Task: estimate the PET-OMAD-S (machine-learned potential) result for neutral Au on the Pd site in tetragonal Pd2AuZn3 in P4/mmm (24-atom supercell, referenced to the pure elements).
Answer: formation enthalpy 0.72 eV

Task: estimate the HSE result for the (001) monoclinic SrMnZrN3 surface in P21/m (slab thickness = 14.6 Å) (remark: doubtful).
Answer: electron work function 2.69 eV

Task: estimate the r²SCAN result for ε-TaN in P-62m.
Answer: unit-cell edge length a 5.201 Å and unit cell dimension c 2.910 Å
When TaN (P-62m) is measured, a = 5.191, c = 2.906 Å (ε, hexagonal).

Task: estimate the HISS result for neutral Si on the Ni site in orthorhombic Hf2NiSi3 in Fmmm (supercell of 36 atoms).
Answer: electronic density of states near the Fermi level (within about 0.4 eV) 0.246 states/eV per atom

Task: estimate the SevenNet-0 (machine-learned potential) result for orthorhombic BiNbO4 in Cmc21.
Answer: wavenumber of the lowest-lying optical phonon at the Brillouin zone centre (negative if imaginary) -83.62 cm-1

Q: What does r²SCAN give for a neutral Cs vacancy in tetragonal Cs2BiCl5 in I4mm (32-atom supercell, referenced to the pure elements)?
A: The formation enthalpy is 5.53 eV.

Q: What does HISS+SOC give for Si on the S site (site 1 of 8) in monoclinic AsS2 in P21 (sublattice concentration 1/16)?
A: The calculated widest gap in the density of states around E_F is 1.711 eV and the calculated ε(lowest unoccupied) − ε(highest occupied) is 1.711 eV.

Q: What does HISS+SOC give for a thin (10-10)-oriented layer of Nb2RuAl3 (film thickness ~13 Å, plane indexed on the ordered lattice)?
A: The electron work function is 4.14 eV.

Task: estimate the r²SCAN result for a neutral C vacancy (site 2 of 2) in Y8C4Bi in C2/m (26-atom cell).
Answer: electronic density of states near the Fermi level (within about 0.4 eV) 0.777 states/eV per atom

Task: estimate the TM result for a 2D slab of TiSn2S6.
Answer: electron affinity (EA) 6.15 eV

Q: What does r²SCAN give for LaZnGe in Cmcm?
A: The unit-cell edge length a is 4.257 Å, the b lattice parameter is 7.375 Å, the unit cell dimension c is 8.843 Å, the density is 6.625 g/cm3, the average nearest-neighbor distance is 2.741 Å and the average bond length from Ge to its 3 closest atoms is 2.458 Å.

Q: What does MACE-MPA-0 (machine-learned potential) give for tetragonal HfZr4Zn in P4/mmm?
A: The wavenumber of the lowest-lying optical phonon at the Brillouin zone centre (negative if imaginary) is 59.88 cm-1.

Q: What does SevenNet-l3i5 (machine-learned potential) give for neutral Te on the S site (site 4 of 4) in a sheet of W2MoS4Te2 (27-atom supercell, referenced to the pure elements)?
A: The formation enthalpy is 1.10 eV.

Task: estimate the v2-sregTM result for a thin (110)-oriented layer of ordered SrMg0.5Zn0.5 (ca. 8 Å thick, outermost magnesium exchanged for thallium).
Answer: electron work function 3.05 eV

Q: What does HSE give for the (10-10) rhombohedral MnPdS2 surface in R-3m (slab thickness = 4.5 Å)?
A: The magnetic moment per atom is 0.95 μB per atom.

Task: estimate the r2SCAN+rVV10 result for Se substituting for Mo (site 2 of 2) in beta′-MoO3 in P21/c (1 in 8).
Answer: calculated widest gap in the density of states around E_F 2.310 eV and calculated ε(lowest unoccupied) − ε(highest occupied) 2.310 eV
Experimentally, undoped MoO3 (α) has a band gap of 3.0 eV (approximate, reported values vary from 2.7 to 3.2 eV).